DFT results

one antimony atom incorporated on the silicon sublattice of ScSi at 0.4 Å below the scandium-terminated (010) face, c < a < b setting, Sb moves off the lattice site on relaxation / rev-vdW-DF2 (remark: this method missed its lab check on pure metals; run without spin, though it may be magnetic) / substitution energy (Sb taken from gaseous SbH3 minus 3/2 H2, Si returned to solid Si): -1.50 eV
step in which adsorbed Al(CH3)3 and adsorbed RuF5 react to give adsorbed Al(CH3)3F and adsorbed RuF4 on Al/Ru-terminated RuAl(110) / harmonic transition-state theory on rev-vdW-DF2 (remark: this method missed its lab check on barriers; a bond is so stretched that an adsorbate may be little more than its pieces; only an estimate, as no saddle converged) / log10 of the backward rate constant in s⁻¹ (300 °C, per site at unit coverages): -3.5